Calculated properties

Crystal & Space group & System & Functional & Remark & Result \\
\hline
W4Cr9 & R-3m & -1.6% biaxial strain in the (0001) plane & GGA-PBEsol & - & density of states N(E) averaged over approximately EF ± 0.4 eV 1.094 states/eV per atom; strain energy per atom 10.88 meV atom⁻¹; direction-averaged in-plane stress σip (positive for tension) -8.751 GPa \\
intermetallic Ag8Al & I4/mmm & - & WC & doubtful & density of states N(E) averaged over approximately EF ± 0.2 eV 0.311 states/eV per atom \\
In3Al2P2N2As & Pm & +3% uniaxial strain along [001] & SG4 & - & strain energy per atom 6.390 meV atom⁻¹; longitudinal stress in uniaxial tension (+) or compression (−) 3.632 GPa \\
carbon dioxide & P42/mnm & at 6 GPa & r2SCAN+D3(BJ) & doubtful: two programs disagree under rVV10 & orientationally averaged effective hole mass (harmonic average) 1.946 m_e \\